CdZnSe2 in P3m1, (11-20) surface, 6.2 Å film
functional: DFT (PBEsol)
electron affinity: 3.92 eV

Mg4ZnO5 in C2/m, (100) surface, 17.2 Å film
functional: SCAN
electron affinity: 3.92 eV

trigonal Sn$_2$GeSeTe$_2$ in P3m1, (11$\bar{2}$0) face, 6.4 Å thick film
functional: TPSS
electron affinity: 4.14 eV

tetragonal AgGaS$_2$, (110) face, 6.1 Å thick film
functional: rSCAN
electron affinity: 4.08 eV

rhombohedral GaS in R$\bar{3}$m, freestanding sheet, 1 ML
functional: HSE06@PBE
electron affinity: 3.46 eV

monoclinic In$_3$Ga$_2$AlP$_6$ in C2, (100) face, 18.0 Å thick film
functional: DFT (PBEsol)
electron affinity: 4.17 eV

rhombohedral Ga$_2$Te$_3$ in R$\bar{3}$m, (11$\bar{2}$0) face, 8.1 Å thick film
functional: RPBE
electron affinity: 3.99 eV

rhombohedral Si$_2$GeSn in R3m, (11$\bar{2}$0) face, hydrogen-terminated film, 10.2 Å thick
functional: DFT (PBEsol)
electron affinity: 3.61 eV

rhombohedral Al$_2$AsBi in R3m, (11$\bar{2}$0) face, 4.3 Å thick film
functional: DFT (PBE)
electron affinity: 3.52 eV

monoclinic Pb$_2$SSe in P2/m, (110) face, 11.0 Å thick film
functional: r2SCAN meta-GGA
electron affinity: 3.96 eV

trigonal Mg$_2$SnZn$_3$S$_3$Se$_3$ in P31m, (10$\bar{1}$0) face, 12.1 Å thick film
functional: DFT-LDA
electron affinity: 3.70 eV

tetragonal YScN$_2$ in P4/nmm, (100) face, 10.1 Å thick film
functional: r2SCAN meta-GGA
electron affinity: 2.19 eV

trigonal Cu$_2$InAlO$_4$ in P$\bar{3}$m1, (10$\bar{1}$0) face, 10.6 Å thick film
functional: DFT (PBEsol)
electron affinity: 4.50 eV

trigonal In$_2$PAs in P3m1, (11$\bar{2}$0) face, 10.7 Å thick film
functional: HSE03
electron affinity: 3.98 eV

monoclinic Sn$_2$S$_3$Se in Cm, freestanding sheet, 1 ML
functional: PBE+D3
remark: doubtful
electron affinity: 5.13 eV

rhombohedral NaAlSSe in R3m, (11$\bar{2}$0) face, 5.4 Å thick film
functional: DFT-LDA
electron affinity: 3.18 eV

rhombohedral In$_2$CS in R3m, (11$\bar{2}$0) face, 7.7 Å thick film
functional: rev-vdW-DF2
electron affinity: 4.64 eV

Ga$_2$BiSbTe$_6$, freestanding sheet
functional: PBE0@PBE
remark: doubtful
electron affinity: 4.01 eV

zinc-blende GaP in F-43m, (110) surface, 7.7 Å film
functional: HSE06@PBE
electron affinity: 3.93 eV
lab value: electron affinity = 3.45 eV (single crystal, (110) face, cleaved surface, approximate preliminary value, photoemission)

rutile-type ZrO$_2$, (100) face, 9.8 Å thick film
functional: DFT (PBEsol)
electron affinity: 3.60 eV
lab value: ZrO2 (phase not stated): electron affinity = 2.5 eV

monoclinic MoWSe$_4$ in C2/m, freestanding sheet, 2 layers thick
functional: PBE+D3(BJ)
electron affinity: 3.83 eV

hexagonal CdTe, (10$\bar{1}$0) face, 4.0 Å thick film
functional: AM05
electron affinity: 3.47 eV
lab value: CdTe (cubic, F-43m): electron affinity = 4.28 eV

tetragonal CuScSe$_2$ in I$\bar{4}$2d, (110) face, 4.0 Å thick film
functional: DFT (PBEsol)
electron affinity: 3.75 eV

N-phase NaNbO$_3$, (11$\bar{2}$0) face, 5.5 Å thick film
functional: DFT (PBEsol)
electron affinity: 2.45 eV

c-BAs, (110) face, 8.4 Å thick film
functional: LAK
electron affinity: 4.62 eV

GaSe, freestanding sheet
functional: r2SCAN meta-GGA
electron affinity: 3.58 eV

tetragonal BiOI in P4/nmm, freestanding sheet, 2 layers thick
functional: PBE+D3
electron affinity: 4.70 eV

hexagonal SiC in P$\bar{6}$m2, freestanding sheet, 2 layers thick
functional: rev-vdW-DF2
remark: doubtful
electron affinity: 3.38 eV
lab value: SiC (4H, P63mc): electron affinity = 3.2 eV

tetragonal GaAl$_4$P$_5$ in I$\bar{4}$, (100) face, 13.0 Å thick film
functional: MS2
electron affinity: 4.66 eV

Bi$_5$SbSe$_9$, freestanding sheet
functional: DFT-LDA
electron affinity: 5.26 eV

In2Si2O7 in C2/m, (110) surface, 5.2 Å film
functional: DFT (PBE)
electron affinity: 5.30 eV

CuPt-ordered GaAlAs$_2$, (11$\bar{2}$0) face, 8.0 Å thick film
functional: BLYP
electron affinity: 3.63 eV